First-principles data

Formula	Symmetry	System	Functional	Strain-induced change in total energy [meV atom⁻¹]	Tension-positive uniaxial stress [GPa]
Zr3Ti3Te4	Amm2	+1% uniaxial strain along [100]	r2SCAN+D3(BJ)	1.378	1.824